{"compound": "Sc2MgCSb", "space_group": "P4/mmm", "method": "r2SCAN", "permittivity at 633 nm (ε1)": 8.0, "permittivity at 633 nm (ε2)": 11}